When the Cu-H pair (Cu on Ru's site and interstitial H) in elemental ruthenium (space group #194) (cell with 96 lattice sites, defect–defect distance 3.28 Å, 3 bridging host atoms, H 6-fold coordinated to Ru) is calculated with DFT (r2SCAN), the change in the relaxation volume on pairing is -0.1 Å³, the largest displacement of a host atom is 0.06 Å, the Bader charge of Cu is 0.06 e, the shortest Cu-Ru distance is 2.65 Å, the displacement of Cu off the lattice site is 0.01 Å and the Bader charge of H is -0.21 e.
When the titanium–lanthanum complex (Ti_Hf–La_Hf) in hafnium(IV) silicate (space group #141) (charge +1, spin 1, about C1 symmetry, nucleus: O with 1 Si at 1.66 Å and 2 Hf at 2.20 to 2.29 Å, 8.21 Å from the atom with the most spin) is calculated with PBEsol on HSE06 geometries (remark: the sign means little, as η is near 1), the quadrupole coupling eQVzz/h of ¹⁷O is 3.54 MHz.